First-principles data

Formula; Space group; System; Functional; Result
Sr3Ca3Au2Hg2; Amm2; -; DFT-PBEsol; distance from strontium to the furthest atom in its first coordination sphere 3.878 Å
SrAl6ZrO12; C2; (100) biaxial strain, ε = -1%; DFT-PBE; "distance from strontium to the furthest atom in its first coordination sphere 2.390 Å; relative change in the (100) interplanar spacing 0.494 %"
SrCu2O3; Cmmm; (010) biaxial strain, ε = -3.6%; DFT (r2SCAN); "distance from strontium to the furthest atom in its first coordination sphere 2.641 Å; relative change in the (010) interplanar spacing 2.421 %"
SrHgPBr; Pmm2; -; DFT-PBE; distance from strontium to the furthest atom in its first coordination sphere 3.240 Å
Sr3ZrHfTiO9; Amm2; at 12 gigapascals; DFT (r2SCAN); "distance from strontium to the furthest atom in its first coordination sphere 2.899 Å; ΔV/V -5.881 %"
BaSrRu2O6; Amm2; +2.4% uniaxial strain along [100]; DFT-PBEsol; "distance from strontium to the furthest atom in its first coordination sphere 2.614 Å; avg. transverse strain ε_T -0.773 %"
Sr2Zr2OSe5; Amm2; -; DFT-PBE; distance from strontium to the furthest atom in its first coordination sphere 3.783 Å
Sr2BiNbO6; Pmm2; at 8 GPa; DFT-PBEsol; "distance from strontium to the furthest atom in its first coordination sphere 2.504 Å; ΔV/V -11.01 %"
BST50 (BaSrTi2O6); Cm; (001) biaxial strain, ε = -1.5%; DFT-PBE; "distance from strontium to the furthest atom in its first coordination sphere 2.941 Å; relative change in the (001) interplanar spacing 2.750 %"
KSrVO4; Pnma; -1.5% biaxial strain in the (100) plane; DFT-PBE; "distance from strontium to the furthest atom in its first coordination sphere 2.742 Å; relative change in the (100) interplanar spacing 0.920 %"
Ba2SrTi3O9; Pm; (001) biaxial strain, ε = -1.6%; DFT-PBE; "distance from strontium to the furthest atom in its first coordination sphere 3.053 Å; relative change in the (001) interplanar spacing 3.066 %"
SrAl2HfO6; Imm2; -; DFT-PBE; distance from strontium to the furthest atom in its first coordination sphere 2.518 Å
BaSrZrHfO6; Pmmm; at 7.5 gigapascals; DFT-PBEsol; "distance from strontium to the furthest atom in its first coordination sphere 2.892 Å; ΔV/V -3.975 %"